First-principles data

1. alpha-Al2O3 [R-3c], Y on Al's site, charge +1, spin 1/2, about C1 symmetry: DD-PBE0 on HSE06 geometries total aluminum spin population -0.02 electrons, total oxygen spin population 1.02 electrons, total yttrium spin population 0.01 electrons